{"formula": "4H-SiC", "case": "F_C center, charge-state-specific ground-state geometry", "xc": "DFT-HSE06", "remark": "not checked against measurements", "change in defect formation energy at -1.5% volumetric strain under hydrostatic deformation, charge state +3, Fermi level at the VBM [meV]": 104, "change in defect formation energy at +1.5% volumetric strain under hydrostatic deformation, charge state +3, Fermi level at the VBM [meV]": -107, "strain-induced shift in formation energy under -2% in-plane biaxial strain on (001), q = +3, E_F = E_VBM [meV]": 452, "strain-induced shift in formation energy under +2% in-plane biaxial strain on (001), q = +3, E_F = E_VBM [meV]": -29, "ΔE_form (-1% strain, uniaxial stress ∥ [100], q = +3, E_F at VBM, most stable orientation) [meV]": 238, "ΔE_form (+1% strain, uniaxial stress ∥ [100], q = +3, E_F at VBM, most stable orientation) [meV]": 38}